Crystal	Method	Remark	Result
dissociation of adsorbed CH3NC(CH2)NCH3 into adsorbed CH3NC(CH2)NCH2 and H on Ru(10-11)	optB88-vdW//rev-vdW-DF2	the same calculation in rev-vdW-DF2 missed its lab check	intrinsic activation energy of the surface step, from the adsorbed reactant 0.70 eV
reaction Mo(CH2CHCH2)Cp(CO)2* → Mo(CH2CHCH2)(CO)2* + (Cp)* on Mo(110)	rev-vdW-DF2	this method missed its lab check; it probably has a faster way to split; DFT didn't follow the whole path	intrinsic activation energy of the surface step, from the adsorbed reactant 1.44 eV; transition-state energy relative to the gas-phase reactant -3.73 eV